First-principles data

compound, system, theory, remark, "singlet–quintet electronic energy gap, E(singlet) − E(quintet) [eV]"
gaseous CoO2⁻, "quintet, anion of: cobalt dioxide", r²SCAN-D4//ωB97X-D3(BJ), "the singlet is spin-contaminated, so the true gap may differ much", 0.02